Computed values

Task: estimate the r2SCAN+rVV10 result for o-ZrO$_{2}$ (Pca2₁, polar) ((101) film at 0% biaxial strain, lowest unconstrained path found for polarization reversal in 32 formula units) (remark: not checked against measurements; its saddle is one of uniform reversal).
Answer: transition-state energy for polarization switching, relative to the initial polar state 43.5 meV per formula unit

Q: What does r2SCAN give for polar orthorhombic (Pca21) Hf0.5Zr0.5O2 with Zn on 6.25% of the cation sites and W on 6.25% of the cation sites (stress-free, one quasi-random Hf14Zr14Zn2W2O64 cell, uniform polarization reversal with the polar and spacer layers swapping roles) (remark: not checked against measurements; another path to the same state is lower)?
A: The transition-state energy for polarization switching, relative to the initial polar state is 45.7 meV per formula unit.

Q: What does LDA give for Pca2_1 ZrO$_{2}$:Ca with 3.12% Ca on the cation sublattice and 1.56% compensating plus 3.12% uncompensated V_O on the O sublattice (stress-free, one quasi-random Zr31CaO61 cell, uniform polarization reversal with oxygen crossing the cation planes, through Pbcm) (remark: not checked against measurements)?
A: The transition-state energy for polarization switching, relative to the initial polar state is 118.0 meV per formula unit, the relative energy of the reversed state (initial state = 0, dopants not redistributed) is 11.5 meV per formula unit and the P$_{s}$ = ΔP/2 along the c axis is 64.9 μC cm⁻².

Task: estimate the HSE06 on r2SCAN+rVV10 geometries result for polar orthorhombic (Pca21) HfO$_{2}$ with Y on 3.12% of the cation sites and V on 3.12% of the cation sites (stress-free, one quasi-random Hf30YVO64 cell, uniform polarization reversal with oxygen crossing the cation planes, through Pbcm) (remark: not checked against measurements).
Answer: transition-state energy for polarization switching, relative to the initial polar state 188.6 meV per formula unit

Task: estimate the PBEsol result for polar orthorhombic (Pca21) Hf0.5Zr0.5O2 with Y on 12.5% of the cation sites and Mo on 6.25% of the cation sites (stress-free, one quasi-random Hf13Zr13Y4Mo2O64 cell, uniform polarization reversal with oxygen crossing the cation planes, through Pbcm) (remark: not checked against measurements).
Answer: transition-state energy for polarization switching, relative to the initial polar state 167.7 meV per formula unit, relative energy of the reversed state (initial state = 0, dopants not redistributed) 4.1 meV per formula unit and P$_{s}$ = ΔP/2 along the c axis 71.3 μC cm⁻²

Q: What does HSE06 on r2SCAN+rVV10 geometries give for polar orthorhombic (Pca21) HfO$_{2}$ with Ce on 12.5% of the cation sites ((111) film at 0% biaxial strain, one quasi-random Hf28Ce4O64 cell, uniform polarization reversal with oxygen crossing the cation planes, through Pbcm) (remark: not checked against measurements)?
A: The transition-state energy for polarization switching, relative to the initial polar state is 192.2 meV per formula unit.

Q: What does HSE06 on r2SCAN+rVV10 geometries give for wurtzite GaN co-doped with Mg (8.33% of cation sites) and Ti (8.33% of cation sites) ((0001) film at -2% biaxial strain, one quasi-random Ga40Mg4Ti4N48 cell, lowest unconstrained path found for polarization reversal in 48 formula units) (remark: not checked against measurements)?
A: The transition-state energy for polarization switching, relative to the initial polar state is 104.9 meV per formula unit.

Q: What does PBEsol give for polar orthorhombic (Pca21) Hf$_{0.5}$Zr$_{0.5}$O$_{2}$ with Ca on 3.12% of the cation sites and Ta on 6.25% of the cation sites (stress-free, one quasi-random Zr15Hf14Ta2CaO64 cell, lowest unconstrained path found for polarization reversal in 32 formula units) (remark: not checked against measurements)?
A: The transition-state energy for polarization switching, relative to the initial polar state is 51.0 meV per formula unit.

Task: estimate the LDA result for polar orthorhombic (Pca21) ZrO$_{2}$ with Sr on 6.25% of the cation sites and Ta on 12.5% of the cation sites (stress-free, one quasi-random Zr26Ta4Sr2O64 cell, uniform polarization reversal with oxygen crossing the cation planes, through Pbcm) (remark: not checked against measurements).
Answer: transition-state energy for polarization switching, relative to the initial polar state 132.4 meV per formula unit, relative energy of the reversed state (initial state = 0, dopants not redistributed) 0.9 meV per formula unit and P$_{s}$ = ΔP/2 along the c axis 72.4 μC cm⁻²

Q: What does HSE06 on r2SCAN+rVV10 geometries give for Hf$_{0.5}$Zr$_{0.5}$O$_{2}$ in the polar orthorhombic (Pca2₁) phase with anion-site N (3.12%) and compensating vacancies on 1.56% of the O sites ((111) film at +2% biaxial strain, one quasi-random Hf16Zr16O61N2 cell, lowest unconstrained path found for polarization reversal in 32 formula units) (remark: not checked against measurements)?
A: The transition-state energy for polarization switching, relative to the initial polar state is 28.3 meV per formula unit.

Q: What does LDA give for polar orthorhombic (Pca21) HfO$_{2}$ with Sc on 6.25% of the cation sites and P on 6.25% of the cation sites (stress-free, one quasi-random Hf28Sc2P2O64 cell, uniform polarization reversal with oxygen crossing the cation planes, through Pbcm) (remark: not checked against measurements)?
A: The transition-state energy for polarization switching, relative to the initial polar state is 162.8 meV per formula unit, the relative energy of the reversed state (initial state = 0, dopants not redistributed) is 0.5 meV per formula unit and the P$_{s}$ = ΔP/2 along the c axis is 80.6 μC cm⁻².

Task: estimate the HSE06 on r2SCAN+rVV10 geometries result for wurtzite GaN containing 8.33 at.% indium relative to total cations ((0001) film at +1% biaxial strain, one quasi-random Ga44In4N48 cell, lowest unconstrained path found for polarization reversal in 48 formula units) (remark: not checked against measurements).
Answer: transition-state energy for polarization switching, relative to the initial polar state 104.2 meV per formula unit

Task: estimate the HSE06 on r2SCAN+rVV10 geometries result for wurtzite GaN co-doped with Zn (25% of cation sites) and Ge (25% of cation sites) (stress-free, one quasi-random Ga24Zn12Ge12N48 cell, uniform polarization reversal through the layered hexagonal structure) (remark: not checked against measurements).
Answer: transition-state energy for polarization switching, relative to the initial polar state 461.4 meV per formula unit

Task: estimate the r2SCAN+rVV10 result for polar orthorhombic (Pca21) HfO2 with Sn on 6.25% of the cation sites ((111) film at -2% biaxial strain, one quasi-random Hf30Sn2O64 cell, lowest unconstrained path found for polarization reversal in 32 formula units) (remark: not checked against measurements).
Answer: transition-state energy for polarization switching, relative to the initial polar state 28.1 meV per formula unit

Q: What does r2SCAN give for polar orthorhombic (Pca21) Hf$_{0.5}$Zr$_{0.5}$O$_{2}$ with Sr on 3.12% of the cation sites and compensating vacancies on 1.56% of the O sites ((001) film at -1% biaxial strain, one quasi-random Zr16Hf15SrO63 cell, lowest unconstrained path found for polarization reversal in 32 formula units) (remark: not checked against measurements)?
A: The transition-state energy for polarization switching, relative to the initial polar state is 31.9 meV per formula unit.

Q: What does r2SCAN+rVV10 give for polar orthorhombic (Pca21) HfO$_{2}$ with Al on 6.25% of the cation sites and W on 3.12% of the cation sites (stress-free, one quasi-random Hf29Al2WO64 cell, uniform polarization reversal with the polar and spacer layers swapping roles) (remark: not checked against measurements)?
A: The transition-state energy for polarization switching, relative to the initial polar state is 44.4 meV per formula unit, the relative energy of the reversed state (initial state = 0, dopants not redistributed) is 10.4 meV per formula unit and the P$_{s}$ = ΔP/2 along the c axis is 45.8 μC cm⁻².